Calculated properties

Task: estimate the r2SCAN result for C-site N (N(C)) (site 2 of 6) in Al2C6Ta7Ti (space group P3m1) (16.7% N).
Answer: near-Fermi-level density of states (DOS, window half-width ≈ 0.4 eV) 0.346 states/eV per atom

Q: What does r²SCAN+rVV10 give for Mn-site Fe (Fe(Mn)) in AsBiCaMn (space group I-4m2) (under +3% of biaxial strain in the (001) plane (on the ordered crystal's own axes), 1 in 10)?
A: The substitution energy E_sub is 1.3 eV.

Q: What does LDA give for a neutral missing Ga atom (v(Ga)) in GaInS3 (space group R3c) (30-atom cell) (remark: doubtful)?
A: The total magnetic moment per cell is 0.016 μ_B and the largest single-site spin moment (m_max) is 0.003 μ_B.

Q: What does PET-OMat-S (machine-learned potential) give for CuMn4(10-11) surface (space group R-3m) (8.5 Å film)?
A: The surface energy is 2.4 J/m^2.

Q: What does PET-OMat-S (machine-learned potential) give for C2SiW (space group P-4m2) (remark: doubtful: the cell and its end members may not have kept one structure)?
A: The formation energy referenced to the F-43m phases of SiC and WC is 284.8 meV atom⁻¹.

Task: estimate the RPBE result for Hf substituting for Bi in Bi2Si3O9 (space group P63/m) (1 in 4).
Answer: largest single-site spin moment (m_max) 0.666 μ_B

Task: estimate the PET-MAD-S 1.6+D3(BJ) (machine-learned potential) result for GaInSe2 (space group P6_3mc).
Answer: formation enthalpy -0.7 eV/atom

Q: What does PBEsol give for AuGe2(311) surface (space group Fm-3m) (9.3 Å film)?
A: The work function is 4.5 eV.

Task: estimate the PBE+D3(BJ) result for Bi2SSb2Se3Te2 (space group Pm).
Answer: electron band mass 0.15 m₀

Task: estimate the MACE-MPA-0 (machine-learned potential) result for MgN8Si4Zn3 (space group P1).
Answer: Voigt–Reuss–Hill shear modulus 108.7 GPa, E_VRH 272.6 GPa, frequency of the highest optical mode at Γ in the computed cell 912.9 cm^-1, formation energy referenced to the Pna21 phases of ZnSiN2 and MgSiN2 -2.752 meV atom⁻¹, Voigt-Reuss-Hill Poisson ratio ν_VRH 0.254 and isotropic aggregate V_P 8.735 km/s

Task: estimate the SevenNet-l3i5 (machine-learned potential) result for AlCdInO4(11-20) surface (space group R3m) (8.3 Å film).
Answer: surface energy 0.8 J/m^2

Task: estimate the SevenNet-0 (machine-learned potential) result for S2Sb2SnTe2 (space group R3m) (remark: doubtful: it includes the strain energy of another functional's geometry).
Answer: formation enthalpy -0.2 eV/atom

Task: estimate the PBE result for B6N3PSb2 (space group P31m).
Answer: calculated density 4.826 g/cc, mean nearest-neighbour distance 1.765 Å, length of lattice vector a 5.385 Å, c 5.225 Å, average distance d_avg from P to the 4 nearest atoms 1.936 Å and average distance d_avg from Sb to the 4 nearest atoms 2.154 Å

Q: What does HSE06@PBE give for GeO8Si2Sn (space group P1)?
A: The theoretical energy gap is 4.9 eV.

Q: What does PBE give for MoN2Ti(11-20) surface (space group P-6m2) (8.6 Å film)?
A: The near-Fermi-level density of states (DOS, window half-width ≈ 0.2 eV) is 0.540 states/eV per atom.

Q: What does PBE give for a neutral missing P atom (v(P)) in OP2Zr6 (space group C2/m) (27-atom cell)?
A: The near-Fermi-level density of states (DOS, window half-width ≈ 0.4 eV) is 0.738 states/eV per atom.

Q: What does PBE give for MgO6Zn5(10-10) surface (space group P31m) (9.9 Å film)?
A: The mean nearest-neighbour distance is 1.949 Å, the slab thickness between the outermost nuclei is 8.258 Å and the minimum interatomic distance is 1.881 Å.

Task: estimate the PBE result for neutral Al on the Zr site (Al(Zr)) in AlB4Zr (space group Pmmm) (24-atom cell, from the pure elements).
Answer: formation energy E_f 3.2 eV

Task: estimate the GFN1-xTB (tight binding) result for Mo4S4Se3Te (space group Pm) (remark: doubtful: it relaxed to a cell whose proportions differ from the given one's by over 8%).
Answer: incompressibility 55 GPa

Task: estimate the PBEsol result for Nb substituting for Zr in ZrMo2 (space group I41/amd) (under -0.8% of biaxial strain in the (001) plane, 1 in 8).
Answer: near-Fermi-level density of states (DOS, window half-width ≈ 0.4 eV) 0.633 states/eV per atom

Q: What does PBEsol give for Ge2NiPt(100) surface (space group Pmn2_1) (7.2 Å film)?
A: The work function is 4.8 eV.

Q: What does PBE give for Cu2Ru4Ta3Ti3 (space group P-3m1)?
A: The length of lattice vector a is 4.403 Å, the c is 10.86 Å, the calculated density is 11.09 g/cc, the mean nearest-neighbour distance is 2.684 Å and the minimum interatomic distance is 2.666 Å.

Q: What does r2SCAN give for Co2NiRuSi8 (space group Cmmm)?
A: The near-Fermi-level density of states (DOS, window half-width ≈ 0.4 eV) is 0.306 states/eV per atom.

Q: What does PBEsol give for Sb substituting for Ge (site 3 of 5) in Sn3Si3CGe5 (space group P3m1) (1 in 15)?
A: The length of lattice vector a is 4.015 Å, the c is 19.82 Å, the average distance from the dopant site to its 4 nearest neighbors is 2.666 Å and the relative change in volume per atom is 1.646 %.

Q: What does PBE give for a film, in (110) orientation, of In (about 15 Å thick, with Sn for the outermost In) (remark: doubtful)?
A: The near-Fermi-level density of states (DOS, window half-width ≈ 0.2 eV) is 0.612 states/eV per atom.

Q: What does PBEsol give for a neutral missing N atom (v(N)) (site 1 of 6) in Al5GaN6 (space group P3m1) (48-atom cell, from the pure elements)?
A: The formation energy E_f is 5.6 eV.

Task: estimate the PET-OMat-S (machine-learned potential) result for rutile O2V(100) surface (space group P4_2/mnm) (6.8 Å film).
Answer: surface energy 1.0 J/m^2

Q: What does PBE give for a film, in (001) orientation, of GeNi (about 9 Å thick, with Si for the outermost Ge)?
A: The work function is 4.4 eV.

Task: estimate the WC result for As2CaCd2 (space group P-3m1).
Answer: theoretical energy gap 0.4 eV

Task: estimate the LDA result for Cs2I6Sn double perovskite.
Answer: incompressibility 24 GPa

Q: What does r2SCAN give for NbO4Ti(100) surface (space group I-4m2) (3.9 Å film)?
A: The near-Fermi-level density of states (DOS, window half-width ≈ 0.2 eV) is 0.329 states/eV per atom.

Task: estimate the LDA result for neutral Sb on the In site (Sb(In)) (next to 1 As and 3 Sb) in AsIn2Sb (space group P3m1) (36-atom cell) (remark: doubtful).
Answer: total magnetic moment per cell 0.000 μ_B